{"compound": "orthorhombic ReNi2Ir", "space_group": "Pmmn, #59", "method": "DFT-r2SCAN", "density [g/cm^3]": 16.55, "atomization energy per atom [eV per atom]": 6.02, "electronic density of states at the Fermi level N(E_F) [per eV per atom]": 0.97}
{"compound": "monoclinic KTlF4", "space_group": "P21/m, #11", "method": "DFT-r2SCAN", "density [g/cm^3]": 6.39, "energy relative to competing phases [meV/atom]": 53, "atomization energy per atom [eV per atom]": 3.44, "experiment": "KTlF4 (P31): density = 5.65 g/cm³ (measured density)"}
{"compound": "SrMnIrO6", "space_group": "Pna21", "method": "DFT-r2SCAN", "density [g/cm^3]": 6.73, "energy relative to competing phases [meV/atom]": 56, "atomization energy per atom [eV per atom]": 4.99}
{"compound": "tetragonal Y2BiO2", "space_group": "I4/mmm, #139", "method": "DFT-r2SCAN", "density [g/cm^3]": 6.89, "energy relative to competing phases [meV/atom]": -62, "atomization energy per atom [eV per atom]": 6.18, "electronic density of states at the Fermi level N(E_F) [per eV per atom]": 0.12}
{"compound": "orthorhombic RbAsO2", "space_group": "Pbcm, #57", "method": "DFT-r2SCAN", "density [g/cm^3]": 4.01, "energy relative to competing phases [meV/atom]": -35, "atomization energy per atom [eV per atom]": 3.97}
{"compound": "monoclinic Zr2Te3Cl4", "space_group": "Cm, #8", "method": "r²SCAN+rVV10", "density [g/cm^3]": 4.28, "energy relative to competing phases [meV/atom]": 143, "atomization energy per atom [eV per atom]": 4.17}
{"compound": "Sc2ZrH6", "space_group": "I4/mmm", "method": "DFT-r2SCAN", "density [g/cm^3]": 3.82, "energy relative to competing phases [meV/atom]": -14, "atomization energy per atom [eV per atom]": 3.81, "electronic density of states at the Fermi level N(E_F) [per eV per atom]": 0.20}
{"compound": "AlNbN2", "space_group": "P63/mmc", "method": "DFT-r2SCAN", "density [g/cm^3]": 6.50, "energy relative to competing phases [meV/atom]": 89, "atomization energy per atom [eV per atom]": 6.30}